Simulation summary

[PBEsol on HSE06 geometries] wurtzite AlN (P63mc), S on N's site next to a vacancy of N, charge -1, spin 1/2, about C1 symmetry, nucleus: N with 4 Al at 1.86 to 1.97 Å, 4.7 Å from the atom with the most spin: ¹⁴N isotropic hyperfine coupling constant = 22.4 MHz, dipolar hyperfine coupling T of ¹⁴N (A∥ = A_iso + 2T) = 1.72 MHz, ¹⁴N nuclear quadrupole coupling constant = -0.42 MHz, site spin magnetisation (Voronoi-cell integration) = 0.043 electrons